With DFT (PBEsol), we obtain for PtNiSi (P6_3/mmc) (under an applied pressure of 10 GPa) an atomic volume of 11.9 Å3/atom.

Calculations on TaNb2VC2 (Cm) (+1.2% uniaxial strain along [100]) with r2SCAN meta-GGA yield an atomic volume of 13.3 Å3/atom.